Compound & Space group & Functional & ΔEf [eV/atom] \\
\hline
ordered Zn0.25Cd0.75Te & Pm-3m, no. 221 & PET-OMAD-S (machine-learned potential) & -0.22 \\
Ti4Nb2C3N3 & Pm, no. 6 & PET-OMAD-S (machine-learned potential) & -1.29 \\